ZnRhHf4 (space group P4/mmm, no. 123) was studied in DFT (PBEsol), where its formation energy equals -0.40 eV per atom.
Within r2SCAN meta-GGA, Ir2Zr2La (space group I4/mmm, no. 139) (on the lattice of LaTa2Ir2) is found to have a mean distance to the nearest neighbour of 2.750 Å and a mean distance from the Zr site to its 4 nearest neighbours of 2.634 Å.
AlTiC2 (space group P4/mmm, no. 123) was studied in PET-OMAD-S (machine-learned potential), where its formation energy equals -0.12 eV per atom.
PtIrLa (space group Imma, no. 74) (on the lattice of LaIrNi) was studied in DFT-LDA, where its density of states within about 0.2 eV of the Fermi level equals 0.595 states/eV per atom.